{"formula": "cubic Y2O3", "sg": "Ia-3", "case": "N on O's site next to N on O's site, charge +4, C1 symmetry", "xc": "PBEsol at r²SCAN's lattice", "nitrogen–nitrogen bond distance in the defect centre [Å]": 1.140}
{"formula": "rhombohedral lanthanum aluminate", "sg": "#167", "case": "nitrogen incorporated on the oxygen sublattice paired with nitrogen incorporated on the oxygen sublattice, charge state +3, C1 symmetry", "xc": "HSE06 at r²SCAN's lattice", "nitrogen–nitrogen bond distance in the defect centre [Å]": 1.171}